amorphous InGaO_x (In/Ga = 2/1), In atom (with a share of the trapped electrons; neighbours O at 2.20, 2.20, 2.26, 2.27 and 2.42 Å; nearest metal In at 2.84 Å; 3.72 Å from the defect) at interstitial H (charge -1; as a hydroxyl; nearest metals In at 2.5 Å, In at 2.6 Å, In at 2.7 Å, Ga at 2.8 Å and Ga at 3.1 Å); r²SCAN (remark: not checked against measurements; a learned potential made the glass; metals trap two of the electrons, and in HSE06 such forms are almost never as stable as charge +1; includes a lasting rearrangement of the glass; without the cell's charged background, about 0.2 eV higher per unit of positive charge; with the core hole its sign may differ); initial-state In 1s core-level binding energy shift relative to the In average in the defect-free film 0.41 eV; initial-state chemical shift of the In 1s XPS binding energy from the same atom's defect-free value 0.70 eV
amorphous InGaO_x (In/Ga = 1/1), In atom (neighbours O at 2.08, 2.12, 2.16, 2.19 and 2.23 Å; nearest metal In at 3.23 Å; 3.54 Å from the defect) at an O vacancy (charge +2; the missing O was bonded to 3 In and 1 Ga; nearest metals In at 2.0 Å, In at 2.1 Å, Ga at 2.3 Å, In at 2.5 Å and Ga at 3.3 Å); r²SCAN (remark: not checked against measurements; a learned potential made the glass; without the cell's charged background, about 0.2 eV higher per unit of positive charge; with the core hole its sign may differ); initial-state In 1s core-level binding energy shift relative to the In average in the defect-free film 0.59 eV; initial-state chemical shift of the In 1s XPS binding energy from the same atom's defect-free value 0.57 eV
amorphous InZnO_x (In/Zn = 5/1), In atom (bonded to 5 O; 2.47 Å from the defect) at interstitial H (charge -1; as H on metal; nearest metals In at 1.7 Å, In at 2.5 Å, In at 3.1 Å, In at 3.3 Å and In at 3.4 Å); r²SCAN (remark: not checked against measurements; a learned potential made the glass; usually not the lowest form at this charge; includes a lasting rearrangement of the glass; without the cell's charged background, about 0.2 eV higher per unit of positive charge; with the core hole its sign may differ); initial-state In 1s core-level binding energy shift relative to the In average in the defect-free film 0.28 eV; initial-state chemical shift of the In 1s XPS binding energy from the same atom's defect-free value 0.40 eV
amorphous InZnO_x (In/Zn = 2/1), In atom (bonded to 5 O and 1 H; to 5 O without the defect; 2.07 Å from the defect) at interstitial H (charge -1; as H on metal; nearest metals Zn at 1.7 Å, In at 2.1 Å, In at 3.0 Å, Zn at 3.3 Å and In at 3.9 Å); r²SCAN (remark: not checked against measurements; a learned potential made the glass; usually not the lowest form at this charge; without the cell's charged background, about 0.2 eV higher per unit of positive charge; with the core hole its sign may differ); initial-state In 1s core-level binding energy shift relative to the In average in the defect-free film 0.05 eV; initial-state chemical shift of the In 1s XPS binding energy from the same atom's defect-free value -0.22 eV
amorphous In-Ga-Zn-O (In:Ga:Zn = 4:1:1), In atom (bonded to 5 O; 3.95 Å from the defect) at an O vacancy holding two H (charge +2; as one H on metal and a hydroxyl; the missing O was bonded to 3 In; nearest metals In at 2.1 Å, In at 2.1 Å, In at 2.2 Å, In at 3.0 Å and In at 3.5 Å); r²SCAN (remark: not checked against measurements; a learned potential made the glass; the structure isn't a minimum in HSE06; without the cell's charged background, about 0.2 eV higher per unit of positive charge; with the core hole its sign may differ); initial-state In 1s core-level binding energy shift relative to the In average in the defect-free film 0.14 eV; initial-state chemical shift of the In 1s XPS binding energy from the same atom's defect-free value 0.07 eV
amorphous In-Ga-Zn-O (In:Ga:Zn = 5:1:3), In atom (bonded to 5 O; 3.27 Å from the defect) at interstitial H (charge -1; as a hydroxyl; nearest metals In at 2.3 Å, Zn at 2.5 Å, In at 2.5 Å, In at 2.7 Å and Zn at 3.0 Å); r²SCAN (remark: not checked against measurements; a learned potential made the glass; metals trap two of the electrons, and in HSE06 such forms are almost never as stable as charge +1; includes a lasting rearrangement of the glass; without the cell's charged background, about 0.2 eV higher per unit of positive charge; with the core hole its sign may differ); initial-state In 1s core-level binding energy shift relative to the In average in the defect-free film 0.00 eV; initial-state chemical shift of the In 1s XPS binding energy from the same atom's defect-free value 0.04 eV
amorphous In-Ga-Zn oxide (In:Ga:Zn = 5:1:6), In atom (bonded to 6 O; to 5 O without the defect; 3.17 Å from the defect) at an O vacancy (charge +2; the missing O was bonded to 3 In; nearest metals In at 2.1 Å, In at 2.3 Å, In at 2.4 Å, In at 3.0 Å and In at 3.2 Å); r²SCAN (remark: not checked against measurements; a learned potential made the glass; without the cell's charged background, about 0.2 eV higher per unit of positive charge; with the core hole its sign may differ); initial-state In 1s core-level binding energy shift relative to the In average in the defect-free film 0.21 eV; initial-state chemical shift of the In 1s XPS binding energy from the same atom's defect-free value -0.01 eV
amorphous In-Ga-Zn-O (In:Ga:Zn = 2:1:3), In atom (bonded to 5 O and 1 H; to 6 O without the defect; 2.03 Å from the defect) at an O vacancy holding one H (charge +1; as H on metal; the missing O was bonded to 2 In and 1 Ga; nearest metals In at 2.1 Å, In at 2.3 Å, Ga at 2.7 Å, Zn at 3.0 Å and Ga at 3.2 Å); r²SCAN (remark: not checked against measurements; a learned potential made the glass; includes a lasting rearrangement of the glass; without the cell's charged background, about 0.2 eV higher per unit of positive charge; with the core hole its sign may differ); initial-state In 1s core-level binding energy shift relative to the In average in the defect-free film 0.22 eV; initial-state chemical shift of the In 1s XPS binding energy from the same atom's defect-free value 0.29 eV
amorphous In-Ga-Zn-O (In:Ga:Zn = 3:2:1), In atom (bonded to 6 O; 3.45 Å from the defect) at an O vacancy holding two H (charge 0; as two H on metals; the missing O was bonded to 1 In and 2 Ga; nearest metals Ga at 2.1 Å, In at 2.1 Å, Ga at 2.4 Å, Ga at 3.2 Å and In at 3.7 Å); r²SCAN (remark: not checked against measurements; a learned potential made the glass; with the core hole its sign may differ); initial-state In 1s core-level binding energy shift relative to the In average in the defect-free film 0.15 eV; initial-state chemical shift of the In 1s XPS binding energy from the same atom's defect-free value 0.07 eV
amorphous In-Ga oxide (In:Ga = 3:1), In atom (with a share of the trapped electrons; neighbours O at 2.17, 2.17, 2.25 and 2.33 Å; nearest metal In at 2.91 Å; 2.66 Å from the defect) at an O vacancy holding one H (charge -1; as H on metal; the missing O was bonded to 3 In and 1 Ga; nearest metals In at 1.9 Å, In at 2.0 Å, Ga at 2.1 Å, In at 2.7 Å and Ga at 3.7 Å); r²SCAN (remark: not checked against measurements; a learned potential made the glass; it may ionize in a larger cell; metals trap two of the electrons, and in HSE06 such forms are almost never as stable as charge +1; without the cell's charged background, about 0.2 eV higher per unit of positive charge; with the core hole its sign may differ); initial-state In 1s core-level binding energy shift relative to the In average in the defect-free film 0.30 eV; initial-state chemical shift of the In 1s XPS binding energy from the same atom's defect-free value 0.06 eV
amorphous In-Ga-Zn oxide (In:Ga:Zn = 2:1:2), In atom (bonded to 5 O; 2.97 Å from the defect) at an O vacancy holding one H (charge +1; as H on metal; the missing O was bonded to 1 In, 1 Ga and 1 Zn; nearest metals Ga at 1.9 Å, Zn at 2.2 Å, Zn at 2.7 Å, In at 3.0 Å and Ga at 3.7 Å); r²SCAN (remark: not checked against measurements; a learned potential made the glass; without the cell's charged background, about 0.2 eV higher per unit of positive charge; with the core hole its sign may differ); initial-state In 1s core-level binding energy shift relative to the In average in the defect-free film 0.48 eV; initial-state chemical shift of the In 1s XPS binding energy from the same atom's defect-free value 0.03 eV
amorphous In-Ga-Zn oxide (In:Ga:Zn = 1:4:1), In atom (bonded to 5 O; to 6 O without the defect; 2.60 Å from the defect) at an O vacancy (charge +2; the missing O was bonded to 1 In, 1 Ga and 1 Zn; nearest metals Ga at 2.4 Å, Zn at 2.6 Å, In at 2.6 Å, Ga at 2.8 Å and Ga at 2.9 Å); r²SCAN (remark: not checked against measurements; a learned potential made the glass; without the cell's charged background, about 0.2 eV higher per unit of positive charge; with the core hole its sign may differ); initial-state In 1s core-level binding energy shift relative to the In average in the defect-free film 0.06 eV; initial-state chemical shift of the In 1s XPS binding energy from the same atom's defect-free value 0.60 eV
amorphous InGaZnO4 (cooled at 3 K/ps), In atom (with a share of the trapped electrons; neighbours O at 2.07, 2.12 and 2.13 Å; nearest metal In at 2.86 Å; 1.89 Å from the defect) at an O vacancy (charge 0; the missing O was bonded to 2 In and 2 Zn; nearest metals In at 1.9 Å, In at 1.9 Å, Zn at 2.2 Å, Zn at 2.3 Å and Ga at 3.4 Å); r²SCAN (remark: not checked against measurements; a learned potential made the glass; with the core hole its sign may differ); initial-state In 1s core-level binding energy shift relative to the In average in the defect-free film 0.50 eV; initial-state chemical shift of the In 1s XPS binding energy from the same atom's defect-free value 0.53 eV
amorphous In-Ga-Zn-O (In:Ga:Zn = 1:2:1), In atom (bonded to 6 O; 3.99 Å from the defect) at an O vacancy holding two H (charge +2; as one H on metal and a hydroxyl; the missing O was bonded to 2 In, 1 Ga and 1 Zn; nearest metals Zn at 2.0 Å, In at 2.2 Å, In at 2.3 Å, Ga at 2.5 Å and In at 3.4 Å); r²SCAN (remark: not checked against measurements; a learned potential made the glass; without the cell's charged background, about 0.2 eV higher per unit of positive charge; with the core hole its sign may differ); initial-state In 1s core-level binding energy shift relative to the In average in the defect-free film 0.07 eV; initial-state chemical shift of the In 1s XPS binding energy from the same atom's defect-free value 0.41 eV
amorphous In-Ga-Zn oxide (In:Ga:Zn = 2:3:1), In atom (bonded to 6 O; 2.92 Å from the defect) at interstitial H (charge +1; as a hydroxyl; nearest metals In at 2.5 Å, In at 2.6 Å, In at 2.8 Å, In at 2.9 Å and Ga at 3.1 Å); r²SCAN (remark: not checked against measurements; a learned potential made the glass; without the cell's charged background, about 0.2 eV higher per unit of positive charge; with the core hole its sign may differ); initial-state In 1s core-level binding energy shift relative to the In average in the defect-free film -0.71 eV; initial-state chemical shift of the In 1s XPS binding energy from the same atom's defect-free value 0.15 eV
amorphous InZnO_x (In/Zn = 1/1), In atom (bonded to 5 O; 3.73 Å from the defect) at interstitial H (charge +1; as a hydroxyl; nearest metals Zn at 2.5 Å, In at 2.6 Å, In at 2.6 Å, In at 2.7 Å and In at 3.1 Å); r²SCAN (remark: not checked against measurements; a learned potential made the glass; includes a lasting rearrangement of the glass; without the cell's charged background, about 0.2 eV higher per unit of positive charge; with the core hole its sign may differ); initial-state In 1s core-level binding energy shift relative to the In average in the defect-free film 0.17 eV; initial-state chemical shift of the In 1s XPS binding energy from the same atom's defect-free value -0.17 eV